Computed values

compound; space group; system; method; remark; result
amorphous Ga-Zn mixed oxide with a molar Ga-to-Zn ratio of 1:5; -; "Zn atom (neighbours O at 1.89, 1.91, 1.99 and 2.05 Å; nearest metal Zn at 2.85 Å; 6.27 Å from the defect) at an O vacancy holding one H (charge 0; as H on metal; the missing O was bonded to 1 Ga and 3 Zn; nearest metals Ga at 1.7 Å, Zn at 2.2 Å, Zn at 2.3 Å, Zn at 2.7 Å and Zn at 3.3 Å)"; r²SCAN; "not checked against measurements; a learned potential made the glass; it may ionize in a larger cell; the isotropic part lacks core polarization; this form is never the stable one in HSE06"; "isotropic ⁶⁷Zn hyperfine coupling 14.1 MHz; principal ⁶⁷Zn hyperfine value (smallest in size) 13.1 MHz; principal ⁶⁷Zn hyperfine value (middle in size) 13.5 MHz; principal ⁶⁷Zn hyperfine value (largest in size) 15.7 MHz"
aqueous cleavage of the Si-H bond of Si(SiH3)(CH3)(OH)-H (a cluster model of silicon with carbon) by HF2⁻; -; 3 further explicit waters, etchant at 1 mol/L, associative path; r2SCAN-D4/SMD//B3LYP-D4; "this method missed its lab check; the change with temperature is unreliable"; log10 of the Eyring rate per bond in s⁻¹ (80 °C, 1 mol/L of etchant) 3.0
Ru(0001), with a quarter layer of O in hcp hollows (2×2); -; "O atom (in ClMoO2; bonded to Mo) of the adsorbed product of the step MoO2Cl2 → MoO2Cl* + Cl*, coverage 0.99 per nm²"; r2SCAN on r2SCAN+rVV10 geometries; the product may have lower forms; "Bader charge of O (ground state) -0.79 e; Bader charge of O (with the core hole, counting its charge) -0.58 e; adsorbate's gain of Bader electrons with the core hole (which overstates the charge transfer) 0.89"
AlMe2Cl adsorbed on bare rutile GeO2(110); -; coverage 0.93 per nm², intact; r2SCAN+rVV10; at best metastable, as a reacted form is lower in r2SCAN+rVV10; "shortest bond from adsorbate Cl to surface Ge 2.34 Å; shortest bond from adsorbate Al to surface O 1.86 Å; largest change in Al-Cl bond length on adsorption 0.290 Å"
gas-phase dissociative electron attachment e⁻ + Mg(OH)(OEt) → Mg(OEt)⁻ + OH; -; -; ωB97M-V//ωB97X-D3(BJ); not checked against measurements; thermochemical threshold energy at 0 K 3.40 eV
alpha-aluminum(III) oxide; #167; N-C pair (N_O–C_O), charge +1, spin 1, about C1 symmetry, nucleus: Al with 4 O at 1.75 to 2.18 Å, 1 N at 1.90 Å and 1 C at 2.02 Å, 2.02 Å from the atom with the most spin; DD-PBE0 on HSE06 geometries; the ground state is unsure; net spin on the atom (in its Voronoi cell) 0.060 electrons
amorphous In-Zn mixed oxide with a molar In-to-Zn ratio of 1:3; -; "O atom (bonded to 1 In and 3 Zn; 3.83 Å from the defect) at an O vacancy (charge 0; the missing O was bonded to 3 In and 1 Zn; nearest metals In at 2.0 Å, In at 2.0 Å, In at 2.7 Å, Zn at 2.7 Å and Zn at 2.9 Å)"; r²SCAN; "not checked against measurements; a learned potential made the glass; it may ionize in a larger cell; with the core hole its sign may differ"; "initial-state O 1s binding-energy shift (relative to its element's mean in the defect-free film) 0.25 eV; initial-state O 1s binding-energy shift (relative to the same atom without the defect) -0.16 eV"
pyridine adsorbed on a free sheet of graphene; -; coverage 0.77 per nm², intact; RPBE-D3//r2SCAN+rVV10; -; adsorption energy (negative if bound) -0.41 eV
zinc blende SiGe; -; vacancy-B pair (V_Si–B_Si), an ordered alloy, charge -1, Cs symmetry, local vibrational mode: the 2nd highest of 3; HSE06 at r2SCAN's lattice; another spin is lower in r2SCAN; harmonic wavenumber (64-site cell, one k-point) 565 cm-1
substitutional B on the Si site at the Σ3 (112)[11̄0] symmetric tilt grain boundary in CoSi₂ (fluorite structure); -; one solute atom per 1.04 nm²; GGA-PBEsol; "not checked against measurements; the fracture surfaces are metastable"; Rice-Wang change in the work of separation per solute atom (negative if embrittling) (solute left where the cleavage finds it) -0.05 eV
amorphous In₂O₃; -; "O atom (bonded to 4 In; 3.48 Å from the defect) at interstitial H (charge +1; as a hydroxyl; nearest metals In at 2.5 Å, In at 2.6 Å, In at 2.7 Å, In at 2.7 Å and In at 2.7 Å)"; LAK on r2SCAN geometries; "such values missed their lab check; a learned potential made the glass"; quadrupole coupling C_Q of ¹⁷O -2.25 MHz
hafnium zirconate; #2; O-site N (N_O), an ordered alloy, on the 2i site with 1 Hf + 2 Zr + 1 O neighbours at a mean 2.20 Å; HSE; -; "distance from the N atom to its nearest neighbour, O (charge +1) 1.48 Å; displacement of the N atom from the lattice site (charge +1) 0.57 Å; distance from the N atom to its nearest neighbour, Hf (charge 0) 2.11 Å; displacement of the N atom from the lattice site (charge 0) 0.04 Å; distance from the N atom to its nearest neighbour, Zr (charge -1) 2.00 Å; displacement of the N atom from the lattice site (charge -1) 0.03 Å"
Σ13 (320)[001] symmetric tilt grain boundary in bcc Nb; -; -; r²SCAN; this method missed its lab check; "grain boundary energy 0.923 J/m²; excess volume per area 0.16 Å"
gas-phase dissociation HfCpH2 → HfCpH + H; -; -; CCSD(T)//ωB97X-D3(BJ); "not checked against measurements; a ground state's spin is unsure; a structure keeps a stray imaginary mode"; bond dissociation energy at 0 K 3.12 eV
AuAl2; Fm-3m; fluorite-type structure, in tension along [111], other stresses relaxed; r²SCAN; -; "transverse strain (perpendicular to the load and to [1-10], at 15% tensile strain) -3.9 %; transverse strain (perpendicular to the load and to [1-10], at 17.5% tensile strain) -4.5 %; transverse strain (perpendicular to the load and to [1-10], at 20% tensile strain) -4.9 %; transverse strain (perpendicular to the load and to [1-10], at 22.5% tensile strain) -5.2 %; transverse strain (perpendicular to the load and to [1-10], at 25% tensile strain) -5.6 %; transverse strain (perpendicular to the load and to [1-10], at 27.5% tensile strain) -6.1 %"
amorphous indium gallium zinc oxide with an atomic ratio of In:Ga:Zn = 2:1:1; -; "In atom (bonded to 6 O; 3.39 Å from the defect) at interstitial H (charge -1; as H on metal; nearest metals In at 1.8 Å, In at 1.9 Å, Ga at 2.8 Å, In at 3.4 Å and Ga at 3.5 Å)"; r²SCAN; "not checked against measurements; a learned potential made the glass; usually not the lowest form at this charge; without the cell's charged background, about 0.2 eV higher per unit of positive charge; with the core hole its sign may differ"; "initial-state In 1s binding-energy shift (relative to its element's mean in the defect-free film) -0.35 eV; initial-state In 1s binding-energy shift (relative to the same atom without the defect) -0.10 eV"